Calculations on a (11-20) slab of KSn2AsBr2 (P-6m2, hexagonal) (4.2 Å film) with SCAN yield an ionization potential of 4.6 eV.
With MACE-MPA-0+D3(BJ) (machine-learned potential), we obtain for Cl on the Se site (ClSe) (site 2 of 4) in WSSe (P3m1, trigonal) (1 in 12) a ΔE_sub of 0.1 eV.
Calculations on TaSiC2 (P63mc, hexagonal) with GGA-PBEsol (remark: doubtful: it includes the strain energy of another functional's geometry) yield a formation energy of 0.0 eV atom⁻¹.
With SevenNet-l3i5+D3(BJ) (machine-learned potential), we obtain for K3NaTa2Nb2O12 (P-4m2, tetragonal) a maximum zone-centre vibrational frequency of the computational cell of 903.7 1/cm.
Calculations on SnGe4C (P3m1, trigonal) with r²SCAN yield a D(E) averaged from about 0.2 eV below to about 0.2 eV above E_F of 0.163 states/eV per atom.
Calculations on ScGe2InTe5 (P3m1, trigonal) with r2SCAN+rVV10 (remark: doubtful: the average over energy may be far from the value at the Fermi level itself, and can even change the other way) yield a D(E) averaged from about 0.4 eV below to about 0.4 eV above E_F of 0.323 states/eV per atom.
With GGA-PBE, we obtain for neutral antisite Se on the S sublattice (SeS) (site 2 of 2) in Zn6S2Se3Te (P3m1, trigonal) (36-atom cell, from the pure elements) (remark: doubtful: it includes the strain energy of another functional's geometry) a formation energy of 0.3 eV.
With r2SCAN+D3(BJ), we obtain for a two-dimensional crystal of MoSeTe (R3m, rhombohedral) (1 layer) (remark: doubtful) a CBM depth below vacuum of 4.3 eV.
Calculations on Hf3SnSi2Ge2O16 (Pmm2, orthorhombic) with HSEsol (remark: doubtful: it includes the strain energy of another functional's geometry) yield a ΔH_mix relative to Sn2SiGeO8 (Immm) and Hf2SiGeO8 (Immm) of 5.410 meV per atom.
With MACE-MPA-0 (machine-learned potential), we obtain for a (110) slab of RuCoZnGe (F-43m, cubic) (4.1 Å film) a surface formation energy of 1.3 J/m^2.
Calculations on TiCoSi (Pnma, orthorhombic) with GGA-PBEsol yield a volume per atom of 13 Å³/atom.
With GGA-PBE, we obtain for a neutral Au vacancy defect (VAu) (8-fold site) in La2Pd5Au5 (P-3m1, trigonal) (36-atom cell) a D(E) averaged from about 0.4 eV below to about 0.4 eV above E_F of 0.447 states/eV per atom.
With r²SCAN, we obtain for Cu on the Ni site (CuNi) (next to 4 Fe, 2 Ni, 3 Pd and 3 Pt) in Fe3Pt2Pd3Ni4 (P2/m, monoclinic) (25% Cu) a D(E) averaged from about 0.4 eV below to about 0.4 eV above E_F of 0.633 states/eV per atom, a spin polarization ratio near the Fermi energy of -54.56 %, a total magnetic moment per cell of 14.01 μ_B and a largest on-site spin moment of 3.409 μ_B.
With SevenNet-l3i5 (machine-learned potential), we obtain for the (100) surface of Co2HfSi2 (I4/mmm) (5.5 Å film) a surface formation energy of 2.2 J/m^2.
Calculations on ScGaO3 (R32, rhombohedral) with GGA-PBEsol yield a formation energy of -2.7 eV atom⁻¹.
With GGA-PBE, we obtain for HfZr2CN2 (Imm2, orthorhombic) a formation energy of -1.5 eV atom⁻¹.